MACE-MPA-0 (machine-learned potential) gives VMo4 in C2/m, no. 12 a lowest Γ-point phonon frequency excluding acoustic modes (imaginary reported as negative) of 153.2 1/cm.